{"formula": "Sn occupying Al sites at a symmetric tilt boundary in CsCl-type NiAl (Σ = 5, boundary plane (310), tilt axis [001])", "case": "1.29 at/nm² of solute", "xc": "RPBE", "remark": "not checked against measurements", "minimum E_seg with respect to an equivalent bulk NiAl site (negative if bound) [eV]": -0.80}